Ga9Pt4Sc11 (#65) by DFT-r2SCAN -> Ga 4p electron count per atom (filled states) 2.5, band center ε_4p − E_F of occupied Ga states -2.66 eV
Ba3FeRu2O9 (P63mc) by r2SCAN+U -> Ba 5p electron count per atom (filled states) 5.9, band center ε_5p − E_F of occupied Ba states -11.80 eV, Fe 3d electron count per atom (filled states) 5.7, band center ε_3d − E_F of occupied Fe states -6.43 eV, Ru 4d electron count per atom (filled states) 5.7, band center ε_4d − E_F of occupied Ru states -4.26 eV
Y2In2Ga (C2/m) by DFT-r2SCAN -> Ga 4s electron count per atom (filled states) 1.1, band center ε_4s − E_F of occupied Ga states -6.66 eV, Ga 4p electron count per atom (filled states) 2.3, band center ε_4p − E_F of occupied Ga states -2.82 eV
ScKRb2Br6 (#14) by r2SCAN+rVV10 -> Rb 4p electron count per atom (filled states) 6.0, barycentre of the filled part of the Rb 4p band referenced to the valence band edge E_v -8.87 eV, K 3p electron count per atom (filled states) 6.0, barycentre of the filled part of the K 3p band referenced to the valence band edge E_v -11.64 eV, Sc 3d electron count per atom (filled states) 1.5, Br 4p electron count per atom (filled states) 5.6
MoSc (#74) by DFT-r2SCAN -> Sc 3d electron count per atom (filled states) 1.8, band center ε_3d − E_F of occupied Sc states -1.49 eV, Mo 4d electron count per atom (filled states) 5.4, band center ε_4d − E_F of occupied Mo states -2.02 eV
Sc5BiSb4 (Immm) by r2SCAN+rVV10 -> Sb 5s electron count per atom (filled states) 1.6, band center ε_5s − E_F of occupied Sb states -9.39 eV, Sb 5p electron count per atom (filled states) 4.0, band center ε_5p − E_F of occupied Sb states -2.56 eV
C9H9CuNO2S (#2) by r2SCAN+rVV10 -> N 2p electron count per atom (filled states) 3.2, barycentre of the filled part of the N 2p band referenced to the valence band edge E_v -6.24 eV, H 1s electron count per atom (filled states) 0.7, barycentre of the filled part of the H 1s band referenced to the valence band edge E_v -6.42 eV, Cu 3d electron count per atom (filled states) 9.3, barycentre of the filled part of the Cu 3d band referenced to the valence band edge E_v -2.42 eV
La2Pd2Ag (P4/mbm) by DFT-r2SCAN -> Ag 4d electron count per atom (filled states) 9.8, band center ε_4d − E_F of occupied Ag states -4.71 eV
NaPbInCl6 (P-31c) by r2SCAN+rVV10 -> Cl 3p electron count per atom (filled states) 5.5, barycentre of the filled part of the Cl 3p band referenced to the valence band edge E_v -1.62 eV
Zn4YSr3 (#123) by DFT-r2SCAN -> Y 4d electron count per atom (filled states) 2.7, band center ε_4d − E_F of occupied Y states -1.58 eV, Zn 3d electron count per atom (filled states) 10, band center ε_3d − E_F of occupied Zn states -7.21 eV
BaSrAs6 (Cm) by r2SCAN+rVV10 -> Ba 5p electron count per atom (filled states) 6.0, band center ε_5p − E_F of occupied Ba states -13.74 eV, As 4s electron count per atom (filled states) 1.7, band center ε_4s − E_F of occupied As states -11.27 eV, As 4p electron count per atom (filled states) 3.7, band center ε_4p − E_F of occupied As states -3.51 eV
Ni4FeY (#65) by DFT-r2SCAN -> Y 4d electron count per atom (filled states) 2.3, band center ε_4d − E_F of occupied Y states -2.76 eV, Fe 3d electron count per atom (filled states) 6.6, band center ε_3d − E_F of occupied Fe states -3.37 eV, Ni 3d electron count per atom (filled states) 8.8, band center ε_3d − E_F of occupied Ni states -2.08 eV